Task: estimate the r²SCAN result for white tin (tin) (under uniaxial strain of -0.5% in the [001] direction).
Answer: a-axis length 5.875 Å, c 3.189 Å, volumetric mass density 7.164 g/cm3, average nearest-neighbor distance ⟨dNN⟩ 3.044 Å, shortest Sn–neighbor distance in the first coordination shell 3.044 Å and longest Sn–X distance (X = first-shell neighbor) 3.189 Å
Measurements on unstrained Sn (A5, I41/amd) find a density of 7.3 g/cm³ (298 K). Measurements on unstrained Sn (bct, I41/amd) find a = 5.83, c = 3.18 Å (293 K).

Task: estimate the PBEsol result for rhombohedral Y2AsTe [R3m].
Answer: bulk modulus B0 74 GPa

Q: What does PBEsol give for cubic FeTaF6 [Fm-3m]?
A: The magnetization M is 0.38 μB per atom.

Task: estimate the MACE-MPA-0 (machine-learned potential) result for orthorhombic ScRuGa [Cmcm].
Answer: formation enthalpy -0.58 eV atom⁻¹